DFT results

formula; system; theory; remark; adsorbate-induced VL shift vs. the surface before adsorption [eV]
pristine am-HfO2 surface; intact adsorbed MeOH, surface coverage 0.84 nm⁻²; r2SCAN on r2SCAN+rVV10 geometries; "one small patch, and a learned potential made the glass; at best metastable, as a reacted form is lower"; -0.51
pristine rutile TiO2(110); reacted HCOOH (split into CHO2 (on Ti) and H (on O)), surface coverage 0.87 nm⁻²; r2SCAN on r2SCAN+rVV10 geometries; other products may be lower; -0.62
α-cristobalite SiO2(101) with 4.9 single silanols per nm²; adsorbed product of the step O-La(C5H5)2* + O3 → O-La(C5H5)(C5H5O3)* (earlier: LaCp3 binds at O-H and loses Cp as CpH), coverage 0.61 per nm²; r2SCAN on r2SCAN+rVV10 geometries; the product may have lower forms; 0.15
adsorbate-free β-Si3N4(0001); reacted NF3 (split into N (on N) and 3 × F (on Si)), surface coverage 0.67 nm⁻²; r2SCAN on r2SCAN+rVV10 geometries; "the surface is metastable, as it has a lower form; other products may be lower"; 0.33
hydroxylated α-Al2O3(0001) slab carrying 15.3 bridging OH groups per square nanometer of surface; intact adsorbed 1,2,4-triazole, surface coverage 0.73 nm⁻²; r2SCAN on r2SCAN+rVV10 geometries; -; 0.57
hydroxylated monoclinic ZrO2(-111), with 4.5 bridging OH per nm²; intact adsorbed NF3, coverage 0.75 per nm²; r2SCAN on r2SCAN+rVV10 geometries; at best metastable, as a reacted form is lower; -0.06